First-principles data

rMS-RPBEl run on LaGa₃Al(100) surface (#107), 11.2 Å thin film finished: average DOS within approximately ±0.2 eV of the Fermi level = 0.338 states/eV per atom
PBEsol run on ScNiCu (#63) finished: average DOS within approximately ±0.2 eV of the Fermi level = 0.747 states/eV per atom, Hill shear modulus = 43.52 GPa, Hill Young's modulus E_H = 117.4 GPa, Hill-averaged Poisson ratio = 0.348, longitudinal sound speed in the polycrystalline material = 5.364 km/s, polycrystalline transverse sound velocity = 2.587 km/s
r2SCAN+SOC run on Mg2Sc3Pd4 (P-3m1), (0001) surface, 8.7 Å film finished: average DOS within approximately ±0.2 eV of the Fermi level = 0.649 states/eV per atom
HSE06 run on Ta₄ZnGaC₂(112̄0) surface (#187), 7.7 Å thin film finished: average DOS within approximately ±0.2 eV of the Fermi level = 0.344 states/eV per atom
r2SCAN+SOC run on Y₂CuGa(110) surface (#225), 7.4 Å thin film finished: average DOS within approximately ±0.2 eV of the Fermi level = 0.622 states/eV per atom
HSEsol run on Mg₂YAs₂(0001) surface (#164), 13.7 Å thin film finished: average DOS within approximately ±0.2 eV of the Fermi level = 0.373 states/eV per atom
HSE06 run on ZrCoBC(100) surface (#129), 10.1 Å thin film finished: average DOS within approximately ±0.2 eV of the Fermi level = 0.256 states/eV per atom
HSE03 run on Ti₃Ru (#123) finished: average DOS within approximately ±0.2 eV of the Fermi level = 0.949 states/eV per atom, mean Fermi velocity ⟨v_F⟩ = 3.274 10⁵ m/s
vdW-DF2 run on SnAsTe₃ (#160), nanosheet, layer count 2 finished: average DOS within approximately ±0.2 eV of the Fermi level = 0.484 states/eV per atom
r2SCAN run on Mn₃Rh, (111)-oriented slab, roughly 8 Å in thickness, outermost Mn sites occupied by Ir (remark: doubtful) finished: average DOS within approximately ±0.2 eV of the Fermi level = 1.127 states/eV per atom
HSE06 run on LaSc₅Zn₄ (#123) finished: average DOS within approximately ±0.2 eV of the Fermi level = 0.635 states/eV per atom
r2SCAN run on LaIrAl3 (I4mm), (100) surface, 4.3 Å film finished: average DOS within approximately ±0.2 eV of the Fermi level = 0.573 states/eV per atom
r2SCAN run on Y₅SbBi₄(100) surface (#71), 6.6 Å thin film finished: average DOS within approximately ±0.2 eV of the Fermi level = 0.392 states/eV per atom
r2SCAN run on YCuSi(112̄0) surface (#187), 8.1 Å thin film finished: average DOS within approximately ±0.2 eV of the Fermi level = 0.515 states/eV per atom
HSE06 run on CoAuCuSn₃(101̄0) surface (#164), 3.5 Å thin film finished: average DOS within approximately ±0.2 eV of the Fermi level = 0.401 states/eV per atom
r2SCAN run on Nb₆CN₂ (#162) finished: average DOS within approximately ±0.2 eV of the Fermi level = 0.336 states/eV per atom
SOGGA run on MgY₃N, (101̄0)-oriented slab, t_film ≈ 8 Å, surface ∥ parent {211}_cubic finished: average DOS within approximately ±0.2 eV of the Fermi level = 0.974 states/eV per atom
HSE06 run on NbRh₂Al(110) surface (#123), 4.1 Å thin film finished: average DOS within approximately ±0.2 eV of the Fermi level = 0.744 states/eV per atom
HSE06 run on La₂Al₂Ge (#63) finished: average DOS within approximately ±0.2 eV of the Fermi level = 0.610 states/eV per atom
PBEsol run on NbV₆Mo₂(001) surface (#12), 8.7 Å thin film finished: average DOS within approximately ±0.2 eV of the Fermi level = 1.382 states/eV per atom
MVS run on RuRhAl₂(110) surface (#225), 10.5 Å thin film (remark: doubtful) finished: average DOS within approximately ±0.2 eV of the Fermi level = 0.402 states/eV per atom
r2SCAN run on NbVCo₂ (#123) finished: average DOS within approximately ±0.2 eV of the Fermi level = 0.986 states/eV per atom, mean Fermi velocity ⟨v_F⟩ = 3.044 10⁵ m/s, near-E_F spin polarization = 33.09 %, largest local magnetic moment (spin contribution) = 0.981 Bohr magnetons
optB88-vdW run on Pd4Cu3In2 (C2/m) finished: average DOS within approximately ±0.2 eV of the Fermi level = 0.348 states/eV per atom
HISS run on BaAgSi(112̄0) surface (#194), 6.6 Å thin film finished: average DOS within approximately ±0.2 eV of the Fermi level = 0.473 states/eV per atom
HSE12 run on Ir₃RhAl₄(100) surface (#139), 10.6 Å thin film (remark: doubtful) finished: average DOS within approximately ±0.2 eV of the Fermi level = 0.219 states/eV per atom
PBEsol run on La₄Sc, (110)-oriented slab, slab thickness ca. 8 Å, Miller indices {100} in the underlying cubic lattice, Gd substitution at the outermost La positions finished: average DOS within approximately ±0.2 eV of the Fermi level = 2.438 states/eV per atom, near-E_F spin polarization = -10.69 %, largest local magnetic moment (spin contribution) = 7.333 Bohr magnetons
HSE06 run on HfTi₂Sb, (001)-oriented slab, ≈8-Å-thick layer, indices in the ordered crystal's lattice basis finished: average DOS within approximately ±0.2 eV of the Fermi level = 0.809 states/eV per atom
PBEsol run on Ag₆Al(001) surface (#12), 18.8 Å thin film finished: average DOS within approximately ±0.2 eV of the Fermi level = 0.279 states/eV per atom
LDA run on AlSn₄(001) surface (#68), 13.2 Å thin film (remark: doubtful) finished: average DOS within approximately ±0.2 eV of the Fermi level = 0.492 states/eV per atom
vdW-DF2 run on Sr₃Ni₃Ga₄ (#160) finished: average DOS within approximately ±0.2 eV of the Fermi level = 0.379 states/eV per atom
HISS run on FeIr₂Ni₈(110) surface (#12), 6.8 Å thin film (remark: doubtful: the run may have ended in a false, metastable or unconverged electronic or spin state) finished: average DOS within approximately ±0.2 eV of the Fermi level = 0.130 states/eV per atom, near-E_F spin polarization = 68.55 %, largest local magnetic moment (spin contribution) = 3.347 Bohr magnetons
r2SCAN run on CrP4 (C2/c), (001) surface, 5.3 Å film finished: average DOS within approximately ±0.2 eV of the Fermi level = 0.558 states/eV per atom